Simulation summary

DFT-r2SCAN gives orthorhombic SrYPd$_2$In$_4$ [Amm2] a hyperbolic window width of 0.00 eV and an average interband dielectric loss factor ε″ over the 800–2500 nm band of 32.